GGA-PBEsol gives the band of the bend of SiH bonded to three Si (4 modes per cell) at the reacting site before the step SiH3* → SiH* + H2(g) (at two bonded surface atoms (Si-SiH3 and Si-H)) on H-terminated Si(110) (apart from the reaction site) (1.3 nm² per periodic cell) a harmonic wavenumber (intensity-weighted mean) of 589 cm-1.